half-Heusler MgPtSn by optB86b-vdW → near-Fermi-level density of states (DOS, window half-width ≈ 0.4 eV) 0.426 states/eV per atom
Sr2Mg2SiGe in P4mm, Pb(Mg) defect, substitution level 1/8 by r2SCAN+SOC → near-Fermi-level density of states (DOS, window half-width ≈ 0.4 eV) 0.238 states/eV per atom
HfSnS2Te2 in P3m1 by HISS → near-Fermi-level density of states (DOS, window half-width ≈ 0.4 eV) 0.228 states/eV per atom
LaAu5Ga2Sn in P4/mmm by mBEEF → near-Fermi-level density of states (DOS, window half-width ≈ 0.4 eV) 0.384 states/eV per atom
tantalum disulphide in R-3m, Ag(Ta) defect, substitution level 1/8 by DFT-LDA → near-Fermi-level density of states (DOS, window half-width ≈ 0.4 eV) 0.461 states/eV per atom
SrHfCu4Al2 in P-6m2, Co substituting for Cu (7-fold site), 1 in 16 by GGA-PBEsol → near-Fermi-level density of states (DOS, window half-width ≈ 0.4 eV) 0.533 states/eV per atom
AmOCl in P4/nmm by PBEsol+SOC (remark: doubtful) → near-Fermi-level density of states (DOS, window half-width ≈ 0.4 eV) 1.037 states/eV per atom
Ca4PdAg in P4/mcc, Zn(Pd) defect, substitution level 1/4 by r2SCAN+rVV10 → near-Fermi-level density of states (DOS, window half-width ≈ 0.4 eV) 0.669 states/eV per atom
Mo3Al8 in C2/m by optB88-vdW → near-Fermi-level density of states (DOS, window half-width ≈ 0.4 eV) 0.190 states/eV per atom
ScPd14Ag in P4/mmm, neutral V(Pd) defect (site 5 of 5), 32-atom simulation cell by r2SCAN meta-GGA → near-Fermi-level density of states (DOS, window half-width ≈ 0.4 eV) 1.135 states/eV per atom
In3AlAsSb3 in P3m1, neutral As(Sb) defect (site 1 of 3), 32-atom simulation cell by HSE06 hybrid DFT → near-Fermi-level density of states (DOS, window half-width ≈ 0.4 eV) 0.037 states/eV per atom
Ca2Fe2Ge2N in C2/m by r2SCAN meta-GGA → near-Fermi-level density of states (DOS, window half-width ≈ 0.4 eV) 0.479 states/eV per atom
Mn5Si3-type Zr5Si3 in P63/mcm, Ca substituting for Zr (8-fold site), 5% Ca by TASK → near-Fermi-level density of states (DOS, window half-width ≈ 0.4 eV) 0.454 states/eV per atom
RaAs3 in C2/m, Rb(Ra) defect, substitution level 1/8 by r2SCAN meta-GGA → near-Fermi-level density of states (DOS, window half-width ≈ 0.4 eV) 0.123 states/eV per atom
AlB2-type scandium diboride in P6/mmm, C(B) defect, substitution level 1/16 by r2SCAN meta-GGA → near-Fermi-level density of states (DOS, window half-width ≈ 0.4 eV) 0.272 states/eV per atom
Ba2IrO6 in Fm-3m, neutral Ba(i) defect, 72-atom simulation cell by BEEF-vdW → near-Fermi-level density of states (DOS, window half-width ≈ 0.4 eV) 0.660 states/eV per atom
La3Cu3Al in P2_1/m by r2SCAN meta-GGA → near-Fermi-level density of states (DOS, window half-width ≈ 0.4 eV) 0.822 states/eV per atom
Fe5Pt2PdNi2 in P4/mmm by r2SCAN meta-GGA → near-Fermi-level density of states (DOS, window half-width ≈ 0.4 eV) 0.669 states/eV per atom, spin polarisation near the Fermi level -57.85 %, max. atomic spin moment ms 3.246 μ_B
Nb13PtB14 in C2 by optB88-vdW → near-Fermi-level density of states (DOS, window half-width ≈ 0.4 eV) 0.322 states/eV per atom
HfTi2TaN4 in P3m1 by r2SCAN+D3(BJ)-ATM+SOC → near-Fermi-level density of states (DOS, window half-width ≈ 0.4 eV) 0.365 states/eV per atom
LaAu10Ag2 in P-1, neutral La(i) defect, 26-atom simulation cell by HSE06 hybrid DFT → near-Fermi-level density of states (DOS, window half-width ≈ 0.4 eV) 0.288 states/eV per atom
orthorhombic lanthanum vanadium trioxide by GGA-PBEsol (remark: not the ground state) → near-Fermi-level density of states (DOS, window half-width ≈ 0.4 eV) 0.497 states/eV per atom, spin polarisation near the Fermi level 83.76 %, max. atomic spin moment ms 1.384 μ_B [measured: ordered moment = 1.2 μB (for V)]
Pd2Co2Ni2SiGe2 in Pm by GGA-PBEsol → near-Fermi-level density of states (DOS, window half-width ≈ 0.4 eV) 0.812 states/eV per atom, spin polarisation near the Fermi level -20.07 %, max. atomic spin moment ms 0.571 μ_B, mixing enthalpy with respect to Amm2 Pd2Co2Ni2Ge3 and Amm2 Pd2Co2Ni2Si3 4.858 meV/atom
Ag9AuSn4 in P1, pair in the far arrangement by r2SCAN+SOC → near-Fermi-level density of states (DOS, window half-width ≈ 0.4 eV) 0.297 states/eV per atom
Zr5C2N3 in I4/mmm, neutral V(N) defect (site 1 of 2), 50-atom simulation cell by GGA-PBEsol → near-Fermi-level density of states (DOS, window half-width ≈ 0.4 eV) 0.265 states/eV per atom
yttrium iridate in Fd-3m, Cl(O) defect (next to 2 Ir), substitution level 1/28 by HSE06 hybrid DFT → near-Fermi-level density of states (DOS, window half-width ≈ 0.4 eV) 0.279 states/eV per atom
Hf3Zr4CN6 in P1 by r2SCAN meta-GGA → near-Fermi-level density of states (DOS, window half-width ≈ 0.4 eV) 0.287 states/eV per atom
Mo5Ge3C in P6_3/mcm, neutral V(Ge) defect, 36-atom simulation cell by DFT-LDA → near-Fermi-level density of states (DOS, window half-width ≈ 0.4 eV) 0.784 states/eV per atom
Sc4Ru3Ga in R-3m, neutral V(Ru) defect (8-fold site), 32-atom simulation cell by GGA-PBEsol → near-Fermi-level density of states (DOS, window half-width ≈ 0.4 eV) 0.522 states/eV per atom
Cs2NaTiF6 in Fm-3m, neutral V(Cs) defect, 30-atom simulation cell by r2SCAN meta-GGA → near-Fermi-level density of states (DOS, window half-width ≈ 0.4 eV) 0.160 states/eV per atom, spin polarisation near the Fermi level 99.76 %, M_tot per cell 2.001 μ_B, max. atomic spin moment ms 0.746 μ_B
Nb3Ni in Pm-3n, Co(Ni) defect, substitution level 1/8 by rev-vdW-DF2 → near-Fermi-level density of states (DOS, window half-width ≈ 0.4 eV) 1.142 states/eV per atom
ditantalum silicide in I4/mcm, Li(Si) defect, substitution level 1/8 by AM05 → near-Fermi-level density of states (DOS, window half-width ≈ 0.4 eV) 0.602 states/eV per atom